Calculated properties

Crystal & System & Functional & Remark & Adsorption energy E$_{ads}$ of the reactant (negative = exothermic) [eV] & Energy of reaction ΔE$_{r}$ (reactants and products both separated) [eV] & ΔE from infinitely separated reactants to infinitely separated products for the best of the sites tested [eV] & ΔE (separated reactants → adsorbed products, before desorption) [eV] & Desorption energy of the gas-phase product [eV] \\
\hline
hydroxylated Al$_{2}$O$_{3}$(0001) of the α phase, with 15.3 bridging OH groups per nm² & reaction O-H* + Ge(OEt)4 → O-Ge(OEt)3* + EtOH (first ligand exchange), 1.37 nm² cell & rev-vdW-DF2//r2SCAN+rVV10 & not checked against measurements & -1.17 & -0.67 & -0.92 & -1.47 & 0.80 \\